palladium(II) sulfate (Cc, No. 9) by r2SCAN+rVV10 shifted to the HSE06 gap → refractive index in the long-wavelength limit 1.88, ε$_{inf}$ 3.53, 589 nm refractive index 1.94, static electronic birefringence 0.298, birefringence (λ = 589 nm) 0.360, Abbe number V$_d$ 16